Simulation summary

Calculations on Al(dmap) adsorbed on Al-terminated θ-CuAl2(001) precovered with 2.7 dmap per nm² (1.83 nm² cell, dmap: 1-dimethylamino-2-propoxide) with r²SCAN+rVV10//rev-vdW-DF2 (remark: the same calculation in rev-vdW-DF2 missed its lab check on clean surfaces; the surface itself rearranges; the search may have missed a lower arrangement of the layer) yield a formation energy relative to Al(s), CH4(g), H2O(g), NH3(g) and H2(g) of 5.25 eV.
With PBE0-D3(BJ)//ωB97X-D3(BJ), we obtain for the gas-phase dissociative ionization e⁻ + Mo(CF3)Cl5 → MoCl5⁺ + CF3 + 2 e⁻ (remark: not checked against measurements) a thermochemical reaction threshold ΔE(0 K) of 9.41 eV.